DFT results

- absorbed moisture (a single H2O, molecular or as two -OH groups) in low-density amorphous InGaZnO4 at 4.75 g/cc, averaged over void-adjacent sites: hybrid DFT (HSE06) (remark: a learned potential made the glass; not checked against measurements, and a related check on crystals missed) energy as two hydroxyls less that as the whole molecule -0.46 eV